First-principles data

crystal, space group, case, method, theoretical energy band gap [eV]
orthorhombic VPd₂, Immm, -2.4% axial strain in the [001] direction, AM05, 0.00
orthorhombic Ti₄PtAg, Cmmm, -, HISS+SOC, 0.00